Calculated properties

crystal & symmetry & system & functional & remark & result \\
\hline
RbKCo4Te4 & C2/m & no spin & DFT (r2SCAN) & - & average DOS within approximately ±0.2 eV of the Fermi level 0.756 states/eV per atom \\
GdNi2P2 & I4/mmm & +1.6% uniaxial strain along [100], other dimensions held & DFT-PBEsol & - & average DOS within approximately ±0.2 eV of the Fermi level 0.347 states/eV per atom; DOS spin polarization near E$_{F}$ -2.93 %; maximum atom-resolved spin moment 6.751 Bohr magnetons; energy relative to the unstrained structure 2.973 meV atom⁻¹; uniaxial stress (tension positive) 4.383 GPa \\
Cu3SbTe4 & C2/m & - & r2SCAN-L & - & average DOS within approximately ±0.2 eV of the Fermi level 0.414 states/eV per atom \\
Y$_{2}$Zn$_{2}$Pb & P4/mbm & - & DFT (r2SCAN) & doubtful & average DOS within approximately ±0.2 eV of the Fermi level 0.389 states/eV per atom \\